Computed values

| Compound | Space group | Case | Functional | Remark | Result |
|---|---|---|---|---|---|
| Hf3VC4 | Pm-3m | W substituting for Hf, 1 in 12 | r²SCAN+SOC | - | density of states within about 0.4 eV of the Fermi energy 0.330 states/eV per atom |
| Ca2Ir4CuGe3 | C222 | - | PBEsol | - | density of states within about 0.4 eV of the Fermi energy 0.394 states/eV per atom |
| MgB7 | C2/m | Cd substituting for B (site 2 of 5), 1 in 56 | r²SCAN+SOC | - | energy of substitution 6.67 eV |
| La2NiCuGe2(11-20) | P-6m2 | d_slab = 6.2 Å | r²SCAN+rVV10 | - | WF 3.58 eV |
| IrP2 (iridium diphosphide) | P21/c | (010) surface plane, d_slab = 14.5 Å | HISS | doubtful: it includes the strain energy of another functional's geometry | γ_surf 2.11 J/m^2 |
| Co8P8Te5Se3 | P1 | - | r2SCAN | - | calculated energy band gap 0.53 eV |
| In6GaBi2 | - | (001) thin film, thickness ≈ 8 Å, indices referred to the ordered cell, Sn substituted for the outermost In | HSE06 | - | WF 3.89 eV |
| Ba4GaTaO8 | Cmmm | Rb substituting for Ba (site 1 of 2), 12.5% Rb | r2SCAN | - | lattice parameter along the a axis 5.732 Å; cell length b 13.37 Å; lattice parameter c 5.744 Å; mean distance between the dopant and its 9 nearest neighbours 2.916 Å; relative change in volume per atom 0.305 % |
| MgBe2Te3(010) | Cc | d_slab = 18.9 Å | HSE06 | - | calculated energy band gap 2.73 eV |
| ZrMnFeP2 | I-4m2 | Ti substituting for Zr, 1 in 5 | r2SCAN | - | density of states within about 0.4 eV of the Fermi energy 0.563 states/eV per atom |
| Nb4VRu | P4/mmm | (101) surface, 9.0 Å film | BLYP | doubtful: it includes the strain energy of another functional's geometry | γ_surf 1.91 J/m^2 |
| SnPbHgO2Cl2 | Cm | - | r2SCAN | - | electron effective mass 0.55 m₀ |
| Mg2HgSe2Te | Cmc21 | - | SevenNet-0 (machine-learned potential) | - | E_form -0.82 eV atom⁻¹ |
| Sc3RhIn3Sn2 | P31m | neutral Rh-on-Sc antisite defect (Rh(Sc)), 27-site supercell | r2SCAN | - | mean outward relaxation of the nearest neighbours around the defect -0.009 Å; maximum atomic displacement in the host lattice 0.237 Å |
| Au2Zn3 | P-3m1 | - | PBEsol+D3(BJ) | - | density of states within about 0.2 eV of the Fermi energy 0.309 states/eV per atom |
| SiTe (silicon monotelluride) | Cmc21 | two-dimensional (2D) nanosheet, 2 layers thick | HSE06+D3 | - | cleaving energy 0.21 J/m^2 |
| Mg2NbIn | P4/mmm | substitutional Zn impurity at the In site (Zn(In)), 1 in every 8 substituted | PBEsol | - | energy of substitution 0.29 eV |
| wurtz-stannite Cu2CdSiS4 | - | substitutional Au impurity at the Si site (Au(Si)), 1 in every 4 substituted | r2SCAN | - | energy of substitution 3.58 eV |
| RuCoZn6 | Pmm2 | - | HSE06 | - | cell volume per atom 13.3 Å³ per atom |
| Sr6IrPt | P-31c | - | r2SCAN | - | density of states within about 0.4 eV of the Fermi energy 0.590 states/eV per atom |
| Li2FeBr4 | Cmmm | - | HISS | - | calculated largest gap near E_F 4.940 eV; calculated gap between the highest occupied and lowest unoccupied levels 4.940 eV; largest local magnetic moment (spin contribution) 3.723 μ_B |
| IrRhCuSi | F-43m | Li substituting for Cu, 1 in 8 | r2SCAN | - | lattice parameter along the a axis 5.848 Å; mean distance between the dopant and its 8 nearest neighbours 2.519 Å; relative change in volume per atom -0.601 % |
| Sc2ZrAlC | P4/mmm | neutral Zr vacancy, 30-atom cell | r2SCAN | - | density of states within about 0.4 eV of the Fermi energy 0.340 states/eV per atom |
| Ca4GeP | P4/mmm | - | LDA | - | density of states within about 0.4 eV of the Fermi energy 0.401 states/eV per atom |